Relaxed structures from a DFT study of these cases:
- a Si dangling bond (backed by two Si and one O) with added SH near the interface of HfO2/SiO2 on Si(001)
- a Si dangling bond (backed by two Si and one O) near the interface of HfO2/SiO2 on Si(001)

They can include metastable forms and reference structures, such as a clean host or a free molecule. Learned potentials proposed many of the starting structures, and made any amorphous part.

A periodic cell (H4Hf33O130SSi122), relaxed in r2SCAN:
290
Lattice="10.8885 0 0 0 10.8885 0 1.0762 -0.3654 37.9438" pbc="T T T"
O 2.904 8.207 0.037
O 2.867 2.714 0.12
O 8.293 8.116 0.178
Si 4.032 3.853 0.279
Si 9.446 9.261 0.256
Si 1.596 1.728 0.392
Si 1.912 6.968 0.399
Si 4.064 9.292 0.389
Si 7.204 6.949 0.477
Si 7.535 1.822 0.568
Si 9.203 3.586 0.613
Si 2.834 0.028 1.561
Si 5.674 2.774 1.638
Si 0.193 8.118 1.555
Si 8.469 0.013 1.702
Si 3.003 5.423 1.729
Si 5.622 8.153 1.724
Si 8.306 5.378 1.799
Si 0.111 2.741 1.851
Si 4.266 1.357 2.947
Si 9.757 6.783 3.019
Si 1.527 9.512 2.967
Si 7.014 9.556 3.025
Si 1.552 4.125 3.085
Si 4.323 6.779 3.119
Si 9.778 1.275 3.184
Si 6.919 4.092 3.151
Si 5.617 0.01 4.367
Si 2.925 2.706 4.372
Si 8.344 2.692 4.431
Si 0.203 5.471 4.442
Si 2.901 8.176 4.372
Si 8.377 8.158 4.372
Si 5.632 5.45 4.528
Si 0.257 10.816 4.476
Si 1.598 1.348 5.784
Si 6.973 1.346 5.769
Si 4.244 4.059 5.796
Si 9.723 4.074 5.775
Si 1.56 6.831 5.775
Si 7.039 6.822 5.805
Si 4.274 9.528 5.754
Si 9.727 9.485 5.785
Si 8.355 -0.016 7.106
Si 0.207 2.71 7.128
Si 5.631 2.712 7.133
Si 2.902 5.455 7.127
Si 5.647 8.178 7.136
Si 2.943 -0.001 7.157
Si 8.381 5.435 7.16
Si 11.084 8.144 7.157
Si 9.708 1.346 8.474
Si 4.307 1.364 8.52
Si 1.554 4.1 8.488
Si 6.99 4.067 8.496
Si 4.283 6.793 8.491
Si 9.735 6.793 8.534
Si 1.56 9.512 8.497
Si 7.02 9.533 8.499
Si 11.048 -0.035 9.829
Si 2.948 2.771 9.835
Si 5.687 0.012 9.868
Si 8.34 2.694 9.851
Si 5.64 5.432 9.861
Si 11.09 5.429 9.884
Si 2.941 8.165 9.857
Si 8.36 8.164 9.877
Si 1.555 1.367 11.074
Si 9.676 4.071 11.197
Si 1.576 6.807 11.221
Si 6.981 6.803 11.225
Si 4.345 9.523 11.198
Si 7.02 1.346 11.289
Si 4.309 4.092 11.274
Si 9.698 9.524 11.269
Si 2.96 0.074 12.406
Si 11.055 2.644 12.435
Si 8.332 5.449 12.58
Si 2.958 5.503 12.608
Si 5.673 8.171 12.634
Si 11.103 8.163 12.584
Si 8.323 -0.05 12.7
Si 5.671 2.718 12.662
Si 1.522 4.029 13.714
Si 1.661 9.597 13.755
Si 4.273 1.301 13.937
Si 9.78 1.314 13.933
Si 9.727 6.804 13.938
Si 7.006 4.11 14.037
Si 4.246 6.909 14.052
Si 6.995 9.472 14.16
Si 2.619 2.509 15.073
Si 10.934 5.173 15.079
Si 0.553 0.176 15.174
Si 8.724 2.958 15.196
Si 3.272 8.764 15.231
Si 5.088 10.391 15.248
Si 5.843 5.758 15.318
Si 8.236 7.837 15.467
O 1.563 1.383 15.621
O 9.84 4.074 15.686
O 7.055 6.755 15.774
H 0.839 5.8 16.158
O 3.051 3.332 16.407
O 8.176 2.18 16.526
H 5.363 -0.064 16.649
O 11.194 10.242 16.576
O 5.097 5.412 16.725
O 2.486 8.647 16.699
O 8.907 8.098 16.953
Si 1.28 9.358 17.549
O 6.474 3.562 17.885
Si 7.854 2.723 18.017
Si 2.587 3.383 17.957
O 10.023 5.914 17.986
O 1.063 3.978 18.079
Si 5.307 4.654 18.128
Si 9.781 7.504 18.197
O 11.221 8.242 18.235
O 9.22 3.474 18.509
O 2.678 1.896 18.562
O 3.822 4.21 18.642
Si 10.497 4.499 18.648
O 1.959 10.26 18.707
O 7.432 1.518 18.981
O 5.941 5.581 19.296
Si 2.068 0.767 19.529
O 8.999 7.745 19.628
O 0.569 1.295 19.893
O 6.666 10.085 19.989
O 10.725 4.759 20.217
Si 7.531 0.559 20.262
O 9.129 0.275 20.433
Si 6.388 5.203 20.809
O 2.935 0.598 20.877
Si 10.389 1.051 21.056
O 7.833 4.547 21.079
Si 9.201 8.006 21.221
Hf 6 8.816 21.322
O 5.287 4.17 21.442
O 6.386 6.677 21.508
O 10.373 8.969 21.575
O 7.084 1.222 21.657
O 3.256 5.774 21.663
Hf 9.721 4.482 21.828
O 10.031 2.435 21.899
O 4.145 8.249 21.874
O 9.327 6.597 22.079
O 7.863 8.587 22.054
O 2.854 3.159 22.17
Si 3.892 4.382 22.195
O 1.549 7.71 22.152
O 11.038 0.296 22.338
Si 3.015 7.202 22.368
O 5.391 10.297 22.582
Hf 3.153 1.051 22.79
O 11.294 4.83 23.144
Hf 0.693 9.25 23.12
Hf 7.587 6.656 23.331
O 2.584 9.972 23.288
Hf 6.581 0.865 23.544
O 4.907 1.978 23.586
O 1.592 1.828 23.732
O 6.473 5.029 23.818
O 3.842 4.619 23.852
O 8.862 4.883 23.949
Hf 10.437 1.556 23.959
O 8.411 2.001 24.009
O 3.349 7.227 24.044
O 5.882 7.638 24.031
Hf 4.438 9.213 24.128
Hf 1.847 3.844 24.172
Hf 10.432 6.051 24.731
O 11.463 7.847 24.658
O 10.637 10.618 24.734
O 8.732 7.473 24.785
O 6.221 10.164 24.898
Hf 7.505 3.626 25.01
Hf 5.043 5.945 24.981
O 3.719 0.354 25.056
O 11.003 3.09 25.257
O 6.584 1.69 25.55
O 1.383 5.499 25.463
Hf 4.546 2.219 25.722
O 2.72 3.028 25.898
O 5.59 4.032 25.929
Hf 2.157 7.336 26.006
O 3.718 8.79 26.029
O 6.701 6.294 26.32
O 3.762 6.044 26.504
O 8.603 9.79 26.521
O 9.793 6.016 26.605
Hf 6.818 -0.228 26.764
O 1.459 0.793 26.847
Hf 8.3 7.608 26.782
Hf 10.524 10.437 26.788
O 7.999 3.78 26.901
O 1.285 9.139 26.865
Hf 3.023 10.492 26.903
O 9.928 1.47 27.032
Hf 0.944 2.733 27.157
O 4.694 0.908 27.352
O 6.499 8.834 27.564
Hf 6.513 4.938 27.889
O 9.979 7.969 28.013
O 1.945 6.921 28.065
O 7.27 1.152 28.194
O 10.395 3.934 28.196
O 2.247 3.815 28.314
Hf 8.88 2.517 28.37
O 4.909 3.687 28.453
Hf 3.384 5.495 28.488
O 8.028 6.195 28.543
Hf 9.962 5.878 28.745
O 5.229 6.41 28.846
O 2.782 9.732 28.863
O 10.627 10.354 28.873
Hf 0.842 8.534 28.974
Hf 5.601 1.899 29.205
O 0.94 1.888 29.339
O 7.304 3.493 29.398
Hf 5.769 8.348 29.399
O 5.411 10.502 29.661
O 3.734 1.523 29.898
O 11.073 6.964 30.11
Hf 2.368 2.994 30.193
O 9.293 1.91 30.264
O 2.914 5.14 30.375
O 7.387 8.229 30.375
Hf 3.606 10.375 30.523
Hf 10.909 0.516 30.576
O 9.542 4.699 30.721
O 4.412 8.492 30.905
O 0.941 9.387 30.881
O 5.854 2.53 31.235
Hf 7.935 3.275 31.384
O 1.954 0.879 31.602
O 1.061 3.717 31.634
Si 10.585 4.537 31.936
Si 7.718 8.427 31.945
O 3.505 3.406 32.065
O 7.072 4.955 32.062
Hf 11.173 7.899 32.138
O 9.182 7.868 32.2
O 9.889 0.113 32.263
O 2.403 7.243 32.266
O 7.469 9.974 32.324
Si 4.835 2.628 32.51
Hf 2.521 5.214 32.45
O 7.815 1.732 32.605
O 11.245 5.844 32.605
O 3.219 9.863 32.714
O 6.51 7.61 32.761
Si 8.419 0.276 32.912
O 4.267 1.145 32.891
O 4.726 5.969 32.948
Si 2.753 0.502 32.991
O 9.768 3.627 33.039
Hf 4.059 7.976 32.988
Si 6.378 5.959 33.088
O 5.44 3.353 33.841
O 11.196 8.739 33.934
O 1.926 0.806 34.309
O 2.422 5.202 34.413
O 8.29 0.12 34.537
O 7.19 5.839 34.498
Si 9.993 3.482 34.7
O 3.389 7.612 34.832
O 11.511 2.914 35.053
O 8.778 2.579 35.215
O 9.239 7.497 35.239
O 3.493 2.559 35.324
O 9.665 4.96 35.252
Si 1.955 1.988 35.43
Si 5.117 2.839 35.37
Si 2.413 6.445 35.445
Si 10.742 8.153 35.36
Si 7.835 1.296 35.546
O 6.22 1.627 35.519
Si 8.486 6.077 35.459
O 11.797 6.983 35.728
H 5.122 10.199 36.045
S 6.109 9.401 36.49
O 5.423 3.838 36.624
O 10.802 9.227 36.61
O 1.853 1.292 36.891
O 2.814 5.849 36.909
O 8.238 0.868 37.035
O 7.874 5.97 36.961
H 10.746 3.639 37.218

A periodic cell (H4Hf33O130SSi122), relaxed in r2SCAN:
290
Lattice="10.8885 0 0 0 10.8885 0 1.0762 -0.3654 37.9438" pbc="T T T"
O 2.898 8.2 0.014
O 2.855 2.719 0.121
O 8.282 8.113 0.177
Si 4.024 3.852 0.273
Si 9.442 9.251 0.256
Si 1.594 1.72 0.385
Si 1.909 6.963 0.394
Si 4.069 9.275 0.356
Si 7.194 6.942 0.475
Si 7.519 1.804 0.555
Si 9.192 3.571 0.597
Si 2.838 0.019 1.539
Si 5.667 2.768 1.63
Si 0.191 8.11 1.552
Si 8.465 0.005 1.699
Si 3 5.422 1.727
Si 5.616 8.149 1.723
Si 0.102 2.732 1.839
Si 8.3 5.366 1.788
Si 4.259 1.348 2.938
Si 9.752 6.771 3.011
Si 1.53 9.507 2.956
Si 7.009 9.548 3.023
Si 1.544 4.12 3.075
Si 6.915 4.083 3.144
Si 4.317 6.776 3.119
Si 9.772 1.272 3.18
Si 5.611 0.005 4.362
Si 2.919 2.699 4.362
Si 8.338 2.685 4.427
Si 0.198 5.464 4.436
Si 8.374 8.148 4.365
Si 2.895 8.171 4.369
Si 5.628 5.442 4.521
Si 0.254 10.809 4.465
Si 4.269 9.522 5.749
Si 1.593 1.343 5.776
Si 6.967 1.339 5.764
Si 4.237 4.051 5.787
Si 9.717 4.068 5.77
Si 1.555 6.825 5.771
Si 7.035 6.814 5.798
Si 9.725 9.477 5.776
Si 8.351 -0.024 7.098
Si 0.202 2.703 7.122
Si 5.625 2.706 7.127
Si 2.898 5.448 7.121
Si 5.643 8.171 7.13
Si 2.937 -0.006 7.152
Si 8.376 5.429 7.155
Si 11.078 8.137 7.152
Si 9.703 1.339 8.468
Si 4.301 1.358 8.515
Si 1.549 4.094 8.482
Si 6.984 4.061 8.491
Si 4.278 6.787 8.485
Si 9.729 6.787 8.529
Si 1.555 9.506 8.492
Si 7.016 9.527 8.493
Si 11.043 -0.041 9.824
Si 8.335 2.687 9.845
Si 2.943 2.765 9.83
Si 5.682 0.005 9.861
Si 5.635 5.426 9.856
Si 11.085 5.423 9.878
Si 2.936 8.158 9.851
Si 8.354 8.158 9.872
Si 1.549 1.361 11.069
Si 9.67 4.065 11.192
Si 1.571 6.801 11.215
Si 6.976 6.796 11.22
Si 4.34 9.517 11.192
Si 7.014 1.34 11.284
Si 4.304 4.086 11.27
Si 9.693 9.518 11.264
Si 2.955 0.067 12.401
Si 11.049 2.638 12.431
Si 8.327 5.443 12.576
Si 2.953 5.497 12.604
Si 5.667 8.165 12.629
Si 11.098 8.156 12.579
Si 8.318 -0.056 12.695
Si 5.666 2.711 12.657
Si 1.517 4.023 13.71
Si 1.656 9.591 13.75
Si 4.267 1.295 13.932
Si 9.774 1.308 13.929
Si 9.721 6.798 13.934
Si 7 4.103 14.033
Si 4.24 6.903 14.048
Si 6.99 9.465 14.156
Si 2.613 2.504 15.069
Si 10.928 5.166 15.075
Si 0.547 0.17 15.17
Si 8.718 2.951 15.193
Si 3.267 8.758 15.227
Si 5.083 10.385 15.243
Si 5.837 5.753 15.314
Si 8.231 7.831 15.463
O 1.558 1.377 15.616
O 9.835 4.068 15.682
O 7.05 6.749 15.769
H 0.833 5.794 16.154
O 3.045 3.326 16.404
O 8.171 2.174 16.523
H 5.358 -0.07 16.644
O 11.188 10.236 16.572
O 5.091 5.407 16.722
O 2.481 8.642 16.696
O 8.901 8.092 16.949
Si 1.274 9.353 17.545
O 6.47 3.558 17.88
Si 7.849 2.718 18.014
Si 2.581 3.377 17.954
O 10.018 5.909 17.984
O 1.058 3.974 18.077
Si 5.302 4.649 18.125
Si 9.775 7.499 18.194
O 11.215 8.237 18.231
O 9.215 3.469 18.506
O 2.671 1.891 18.559
O 3.817 4.204 18.638
Si 10.492 4.494 18.645
O 1.953 10.256 18.704
O 7.425 1.515 18.979
O 5.936 5.575 19.293
Si 2.061 0.762 19.526
O 8.994 7.741 19.625
O 11.451 1.29 19.891
O 6.659 10.081 19.987
O 10.719 4.754 20.215
Si 7.524 0.555 20.261
O 9.123 0.271 20.432
Si 6.382 5.198 20.807
O 2.928 0.593 20.875
Si 10.383 1.046 21.054
O 7.827 4.543 21.078
Si 9.194 8.002 21.219
Hf 5.993 8.812 21.32
O 5.281 4.166 21.44
O 6.379 6.673 21.506
O 10.367 8.964 21.573
O 7.077 1.218 21.655
O 3.25 5.77 21.662
Hf 9.714 4.478 21.826
O 10.025 2.431 21.897
O 4.139 8.245 21.872
O 9.321 6.593 22.076
O 7.857 8.583 22.052
O 2.848 3.155 22.169
Si 3.886 4.378 22.194
O 1.543 7.706 22.151
O 11.031 0.291 22.336
Si 3.009 7.198 22.367
O 5.385 10.293 22.581
Hf 3.146 1.047 22.788
O 11.288 4.826 23.142
Hf 0.686 9.246 23.119
Hf 7.581 6.652 23.33
O 2.577 9.968 23.287
Hf 6.575 0.862 23.543
O 4.9 1.973 23.585
O 1.585 1.825 23.73
O 6.467 5.025 23.817
O 3.836 4.616 23.851
O 8.856 4.879 23.948
Hf 10.43 1.553 23.958
O 8.405 1.997 24.007
O 3.343 7.224 24.042
O 5.876 7.634 24.03
Hf 4.431 9.21 24.128
Hf 1.841 3.841 24.171
Hf 10.426 6.047 24.731
O 11.456 7.844 24.657
O 10.631 10.615 24.733
O 8.725 7.468 24.785
O 6.215 10.16 24.897
Hf 7.499 3.622 25.01
Hf 5.037 5.941 24.98
O 3.712 0.35 25.055
O 10.996 3.086 25.256
O 6.578 1.687 25.548
O 1.376 5.495 25.462
Hf 4.539 2.215 25.72
O 2.713 3.024 25.896
O 5.583 4.028 25.929
Hf 2.151 7.332 26.005
O 3.712 8.786 26.029
O 6.694 6.291 26.32
O 3.755 6.041 26.502
O 8.597 9.786 26.521
O 9.787 6.012 26.605
Hf 6.812 -0.231 26.763
O 1.453 0.789 26.848
Hf 8.294 7.604 26.782
Hf 10.518 10.434 26.788
O 7.993 3.776 26.901
O 1.279 9.136 26.865
Hf 3.017 10.488 26.904
O 9.922 1.467 27.031
Hf 0.937 2.73 27.155
O 4.688 0.905 27.351
O 6.493 8.831 27.565
Hf 6.507 4.934 27.89
O 9.973 7.965 28.013
O 1.937 6.917 28.063
O 7.263 1.149 28.192
O 10.388 3.931 28.197
O 2.241 3.81 28.312
Hf 8.874 2.513 28.372
O 4.902 3.685 28.455
Hf 3.377 5.492 28.486
O 8.022 6.191 28.544
Hf 9.956 5.875 28.746
O 5.222 6.408 28.846
O 2.777 9.727 28.864
O 10.621 10.351 28.872
Hf 0.835 8.53 28.973
Hf 5.594 1.894 29.204
O 0.929 1.886 29.34
O 7.299 3.49 29.398
Hf 5.762 8.346 29.4
O 5.404 10.5 29.66
O 3.726 1.521 29.895
O 11.067 6.961 30.11
Hf 2.36 2.992 30.192
O 9.282 1.904 30.266
O 2.9 5.142 30.372
O 7.381 8.226 30.374
Hf 3.6 10.373 30.524
Hf 10.903 0.512 30.578
O 9.538 4.692 30.727
O 4.41 8.492 30.911
O 0.933 9.384 30.881
O 5.853 2.52 31.234
Hf 7.929 3.271 31.385
O 1.946 0.877 31.599
O 1.058 3.712 31.639
Si 10.582 4.531 31.941
Si 7.713 8.425 31.943
O 3.506 3.408 32.054
O 7.063 4.951 32.06
Hf 11.169 7.895 32.138
O 9.177 7.867 32.199
O 9.884 0.112 32.267
O 2.4 7.245 32.274
O 7.465 9.973 32.319
Hf 2.521 5.215 32.448
Si 4.83 2.624 32.505
O 7.813 1.733 32.619
O 11.241 5.841 32.605
O 3.206 9.86 32.711
O 6.507 7.608 32.761
Si 8.412 0.272 32.912
O 4.257 1.143 32.882
O 4.719 5.971 32.946
Si 2.745 0.5 32.99
O 9.764 3.62 33.046
Hf 4.055 7.982 32.998
Si 6.371 5.956 33.086
O 5.43 3.352 33.836
O 11.188 8.735 33.935
O 1.913 0.807 34.303
O 2.416 5.197 34.41
O 8.278 0.111 34.539
O 7.183 5.833 34.496
Si 9.996 3.48 34.706
O 3.389 7.604 34.841
O 11.513 2.918 35.055
O 8.799 2.563 35.246
O 9.23 7.493 35.241
O 3.486 2.559 35.32
O 9.656 4.956 35.252
Si 1.953 1.984 35.428
Si 5.109 2.837 35.366
Si 2.407 6.436 35.445
Si 10.736 8.146 35.359
Si 7.825 1.298 35.537
O 6.222 1.639 35.514
Si 8.477 6.073 35.459
O 11.792 6.978 35.727
S 5.945 9.238 36.336
O 5.412 3.84 36.62
O 10.791 9.221 36.609
H 7.104 9.779 36.749
O 1.846 1.287 36.888
O 2.803 5.836 36.909
O 8.185 0.812 37.032
O 7.872 5.952 36.962
H 10.741 3.631 37.208

A periodic cell (H4Hf33O130SSi122), relaxed in r2SCAN:
290
Lattice="10.8885 0 0 0 10.8885 0 1.0762 -0.3654 37.9438" pbc="T T T"
O 2.943 8.217 0.039
O 2.867 2.729 0.12
O 8.309 8.117 0.175
Si 4.038 3.86 0.273
Si 9.457 9.267 0.252
Si 1.604 1.733 0.388
Si 1.938 6.985 0.401
Si 4.091 9.316 0.396
Si 7.206 6.962 0.472
Si 7.525 1.808 0.555
Si 9.198 3.581 0.597
Si 2.842 0.041 1.565
Si 5.679 2.779 1.634
Si 0.21 8.129 1.55
Si 8.481 0.017 1.7
Si 3.017 5.432 1.729
Si 5.638 8.169 1.737
Si 0.112 2.749 1.839
Si 8.31 5.381 1.786
Si 4.273 1.367 2.95
Si 9.768 6.785 3.007
Si 1.539 9.521 2.968
Si 7.032 9.564 3.034
Si 1.558 4.133 3.077
Si 6.928 4.097 3.146
Si 4.335 6.789 3.122
Si 9.787 1.284 3.18
Si 5.627 0.019 4.368
Si 2.932 2.716 4.37
Si 8.352 2.699 4.427
Si 0.212 5.478 4.436
Si 2.911 8.184 4.373
Si 8.395 8.161 4.37
Si 5.644 5.455 4.525
Si 0.265 10.824 4.474
Si 1.607 1.357 5.781
Si 6.982 1.354 5.768
Si 4.252 4.067 5.793
Si 9.732 4.082 5.77
Si 1.569 6.838 5.773
Si 7.051 6.828 5.801
Si 4.285 9.536 5.752
Si 9.739 9.491 5.784
Si 8.365 -0.01 7.103
Si 0.216 2.718 7.124
Si 5.64 2.72 7.13
Si 2.912 5.463 7.125
Si 5.659 8.185 7.132
Si 2.952 0.007 7.154
Si 8.391 5.442 7.157
Si 0.206 8.151 7.156
Si 4.316 1.372 8.518
Si 9.717 1.353 8.47
Si 1.563 4.108 8.485
Si 6.999 4.075 8.493
Si 4.293 6.801 8.487
Si 9.744 6.801 8.531
Si 1.571 9.52 8.495
Si 7.029 9.54 8.497
Si 11.058 -0.027 9.826
Si 8.349 2.701 9.848
Si 2.957 2.778 9.832
Si 5.697 0.019 9.864
Si 5.65 5.44 9.858
Si 11.099 5.437 9.88
Si 2.951 8.173 9.854
Si 8.369 8.171 9.874
Si 1.564 1.374 11.071
Si 9.685 4.079 11.194
Si 1.586 6.815 11.217
Si 6.991 6.81 11.222
Si 4.355 9.531 11.195
Si 7.029 1.354 11.285
Si 4.319 4.1 11.271
Si 9.708 9.531 11.266
Si 2.969 0.082 12.403
Si 11.064 2.651 12.431
Si 2.967 5.511 12.605
Si 8.342 5.456 12.577
Si 5.682 8.179 12.631
Si 11.113 8.17 12.58
Si 8.332 -0.043 12.697
Si 5.681 2.725 12.658
Si 1.531 4.037 13.711
Si 1.671 9.605 13.751
Si 4.282 1.308 13.934
Si 9.789 1.321 13.929
Si 9.736 6.812 13.935
Si 7.015 4.117 14.034
Si 4.255 6.917 14.048
Si 7.004 9.479 14.157
Si 2.627 2.517 15.069
Si 10.943 5.18 15.075
Si 0.562 0.184 15.17
Si 8.733 2.965 15.192
Si 3.281 8.772 15.227
Si 5.097 10.398 15.245
Si 5.851 5.766 15.313
Si 8.244 7.845 15.463
O 1.572 1.391 15.617
O 9.849 4.081 15.683
O 7.064 6.762 15.771
H 0.848 5.807 16.155
O 3.06 3.34 16.403
O 8.185 2.187 16.522
H 5.372 -0.057 16.646
O 11.202 10.249 16.572
O 5.104 5.421 16.721
O 2.494 8.654 16.696
O 8.915 8.106 16.949
Si 1.288 9.365 17.544
O 6.485 3.573 17.878
Si 7.863 2.732 18.011
Si 2.595 3.39 17.953
O 10.031 5.921 17.982
O 1.072 3.986 18.076
Si 5.315 4.662 18.123
Si 9.789 7.512 18.192
O 11.229 8.249 18.231
O 9.229 3.481 18.506
O 2.686 1.903 18.557
O 3.831 4.216 18.638
Si 10.505 4.507 18.643
O 1.967 10.267 18.704
O 7.437 1.528 18.976
O 5.948 5.589 19.291
Si 2.075 0.775 19.523
O 9.007 7.753 19.624
O 0.576 1.303 19.887
O 6.673 10.092 19.983
O 10.732 4.767 20.213
Si 7.538 0.567 20.256
O 9.136 0.284 20.428
Si 6.394 5.21 20.805
O 2.941 0.606 20.872
Si 10.397 1.059 21.05
O 7.839 4.554 21.076
Si 9.206 8.013 21.217
Hf 6.006 8.823 21.314
O 5.293 4.177 21.437
O 6.391 6.684 21.504
O 10.377 8.977 21.573
O 7.09 1.23 21.651
O 3.262 5.782 21.659
Hf 9.727 4.49 21.823
O 10.038 2.443 21.894
O 4.152 8.257 21.872
O 7.868 8.594 22.049
O 9.333 6.605 22.074
O 1.555 7.718 22.146
O 2.859 3.167 22.166
Si 3.897 4.389 22.19
O 11.047 0.304 22.332
Si 3.021 7.209 22.364
O 5.398 10.304 22.575
Hf 3.158 1.059 22.785
O 11.301 4.839 23.14
Hf 0.699 9.258 23.116
Hf 7.593 6.663 23.327
O 2.59 9.98 23.284
Hf 6.587 0.874 23.537
O 4.912 1.985 23.58
O 1.597 1.837 23.729
O 3.848 4.626 23.847
O 6.478 5.036 23.814
O 8.868 4.891 23.945
Hf 10.442 1.564 23.953
O 8.417 2.008 24.003
O 3.355 7.234 24.04
O 5.888 7.644 24.029
Hf 4.444 9.22 24.122
Hf 1.853 3.852 24.168
Hf 10.438 6.058 24.727
O 11.469 7.855 24.654
O 10.643 10.626 24.728
O 8.738 7.48 24.78
O 6.227 10.172 24.891
Hf 7.511 3.634 25.006
Hf 5.048 5.951 24.977
O 3.724 0.363 25.05
O 11.008 3.099 25.252
O 6.59 1.698 25.544
O 1.388 5.506 25.46
Hf 4.551 2.227 25.715
O 2.725 3.036 25.893
O 5.596 4.039 25.925
Hf 2.163 7.344 26.002
O 3.724 8.798 26.024
O 6.707 6.302 26.316
O 3.768 6.052 26.5
O 8.61 9.798 26.516
O 9.799 6.023 26.602
Hf 6.827 -0.217 26.754
O 1.464 0.802 26.841
Hf 8.307 7.614 26.776
Hf 10.53 10.446 26.782
O 8.005 3.787 26.897
O 1.29 9.147 26.861
Hf 3.028 10.501 26.897
O 9.933 1.479 27.026
Hf 0.949 2.742 27.151
O 4.699 0.917 27.346
O 6.505 8.843 27.554
Hf 6.518 4.945 27.884
O 9.983 7.974 28.011
O 1.951 6.931 28.062
O 7.274 1.161 28.187
O 10.399 3.942 28.193
O 2.25 3.823 28.31
Hf 8.885 2.524 28.368
O 4.913 3.698 28.449
Hf 3.389 5.503 28.484
O 8.032 6.202 28.54
Hf 9.965 5.884 28.743
O 5.234 6.419 28.84
O 2.783 9.745 28.859
O 10.631 10.361 28.867
Hf 0.844 8.54 28.97
Hf 5.607 1.909 29.198
O 0.94 1.895 29.335
O 7.309 3.5 29.393
Hf 5.776 8.358 29.384
O 5.417 10.511 29.655
O 3.737 1.534 29.887
O 11.077 6.968 30.106
Hf 2.368 3.001 30.188
O 9.293 1.914 30.261
O 2.914 5.149 30.372
O 7.389 8.237 30.367
Hf 3.611 10.392 30.513
Hf 10.913 0.52 30.573
O 9.547 4.7 30.726
O 4.412 8.497 30.886
O 0.937 9.39 30.878
O 5.858 2.538 31.228
Hf 7.938 3.279 31.382
O 1.959 0.883 31.595
O 1.064 3.72 31.637
Si 10.586 4.536 31.944
Si 7.719 8.436 31.936
O 3.507 3.411 32.056
O 7.081 4.963 32.058
Hf 11.17 7.901 32.133
O 9.18 7.872 32.195
O 9.891 0.119 32.257
O 2.403 7.245 32.26
O 7.471 9.983 32.311
Hf 2.521 5.214 32.447
Si 4.839 2.635 32.503
O 7.819 1.739 32.609
O 11.247 5.846 32.609
O 3.226 9.867 32.698
O 6.508 7.62 32.751
Si 8.422 0.281 32.909
O 4.272 1.151 32.877
O 4.732 5.975 32.929
Hf 4.067 7.979 32.943
Si 2.76 0.506 32.985
O 9.771 3.623 33.047
Si 6.383 5.965 33.082
O 5.438 3.367 33.832
O 11.2 8.749 33.925
O 1.932 0.809 34.301
O 2.451 5.226 34.409
O 8.297 0.114 34.531
O 7.194 5.855 34.493
Si 10.002 3.476 34.71
O 3.437 7.634 34.828
O 11.529 2.924 35.049
O 8.816 2.549 35.249
O 9.261 7.491 35.233
O 3.499 2.567 35.316
O 9.66 4.952 35.255
Si 1.968 1.988 35.426
Si 5.124 2.846 35.363
Si 2.447 6.468 35.44
Si 10.757 8.162 35.354
Si 7.834 1.284 35.545
O 6.237 1.652 35.5
Si 8.492 6.082 35.459
O 11.832 7.008 35.716
H 4.935 8.774 35.879
S 6.017 9.387 36.415
O 5.425 3.847 36.619
O 10.809 9.234 36.605
O 1.862 1.292 36.886
O 2.847 5.876 36.904
O 8.183 0.814 37.042
O 7.879 5.975 36.959
H 10.752 3.639 37.209
